With ωB97X-D3(BJ), we obtain for the transition state of the gas-phase ligand exchange MoHCp(CO)3 + SiH3N(CH3)2 → Mo(N(CH3)2)Cp(CO)3 + SiH4 (singlet PES) a magnitude of the imaginary vibrational frequency of 266 cm^-1, a length of the extra molybdenum-silicon bond connecting the two reaction partners of 3.20 angstrom, a MBO(Mo–Si) for the additional bond between reactants 1 and 2 of 0.17 and a sum of Hirshfeld charges on the atoms of the first reactant of 0.16 e.

Calculations on a free-standing (001) film of 6 cation layers cut from monoclinic (P21/c) ZrO2 (2×1 cell, bare, doped with 1 Al for Zr and 1 F for O per 54 Å² cell, dopants in the second cation layer) with PBEsol on r²SCAN+rVV10 geometries (remark: the same calculation in r2SCAN+rVV10 missed its lab check) yield a segregation energy relative to the film center (negative = favorable) of -0.520 eV per Al.

Calculations on randomly placed Re atoms on Ta sites in Ta (Im-3m) (3.0 per 100 lattice sites) with r²SCAN on PBEsol geometries yield a rough proportion of the projected density of states (PDOS) at the Fermi energy due to tantalum of 99 % and a rough proportion of the projected density of states (PDOS) at the Fermi energy due to rhenium of 1 %.

Calculations on a trivalent carbon defect bonded to three silicon atoms near the interface of SiO<sub>2</sub> on the polar faces of 4H-SiC (0.8 Å into the 4H-SiC from interface 2, the C face, (000-1), of 4H-SiC against SiO2, total charge +1, reaction: C-F → bare C + F in a nearby bond) with HISS + transition-state theory with a kT/h prefactor (remark: one path at one site in one model; a doubtful saddle; an unconfirmed saddle; not checked against measurements) yield a log10 k<sub>rev</sub> [s⁻¹] at 125 °C of 1.9 and a log10 k<sub>rev</sub> [s⁻¹] at 400 °C of 6.6.